{"formula": "rhombohedral Ba2Mg3Ge", "sg": "R-3m", "xc": "HISS", "min. optical phonon freq. at Γ (imag. as negative) [cm⁻¹]": 39.69}
{"formula": "orthorhombic Pb4SnS3TeSe", "sg": "Imm2", "xc": "LAK", "remark": "doubtful: it includes the strain energy of another functional's geometry", "mixing enthalpy with respect to Imm2 Pb4SnS3Se2 and Imm2 Pb4SnS3Te2 [meV/atom]": -4.944}
{"formula": "rhombohedral Sc2SbTe", "sg": "R3m", "xc": "DFT (PBEsol)", "direction-averaged ρλ [10⁻¹⁶ Ω m²]": 19.79, "resistivity–mean free path product in the basal plane [10⁻¹⁶ Ω m²]": 15.86, "bulk resistivity × MFP, c direction [10⁻¹⁶ Ω m²]": 39.21, "isotropic Poisson ratio (VRH)": 0.270, "isotropic aggregate VP [km/s]": 4.577, "transverse sound velocity vt of the polycrystalline aggregate [km/s]": 2.568}
{"formula": "cubic SrSnF6", "sg": "Fm-3m", "xc": "DFT (PBEsol)", "isotropic Poisson ratio (VRH)": 0.349}
{"formula": "monoclinic BaPdO3", "sg": "C2/m", "xc": "DFT (r2SCAN)", "mean Pd–neighbor distance (6 nearest neighbors) [angstrom]": 2.016}
{"formula": "monoclinic AgP2", "sg": "P2_1/c", "case": "+2% biaxial strain in the (100) plane", "xc": "evGW0@r²SCAN", "theoretical band gap [eV]": 1.26}
{"formula": "tetragonal Co4Al3Ge", "sg": "P4/mmm", "case": "-3% biaxial strain in the (001) plane, other dimensions held", "xc": "DFT (PBEsol)", "electronic density of states near the Fermi level (within about 0.2 eV) [states/eV per atom]": 0.482, "spin polarization near EF [%]": 12.47, "largest atomic spin magnetic moment [μB]": 0.492, "strain energy per atom [meV/atom]": 29.53, "average in-plane stress (tensile positive) [GPa]": -15.01}
{"formula": "zinc-blende Si0.5Ge0.5", "sg": "F-43m", "case": "at 1.5 GPa", "xc": "DFT (PBEsol)", "isotropic Poisson ratio (VRH)": 0.228, "isotropic aggregate VP [km/s]": 6.422, "transverse sound velocity vt of the polycrystalline aggregate [km/s]": 3.811, "Debye temperature (elastic) [K]": 456.4}
{"formula": "tetragonal W5Ti3", "sg": "P-4m2", "xc": "r²SCAN+SOC", "theoretical band gap [eV]": 0.00}
{"formula": "orthorhombic K2Li2HfTe4", "sg": "C222", "xc": "DFT (PBEsol)", "static dielectric constant": 10.7}
{"formula": "cubic SiF4", "sg": "I-43m", "case": "at 6 GPa", "xc": "PBEsol0", "theoretical min. direct gap [eV]": 11.94}
{"formula": "tetragonal MoCuAl2", "sg": "P4/mmm", "xc": "hybrid DFT (HSE06)", "atomic volume [Å^3/atom]": 14.0}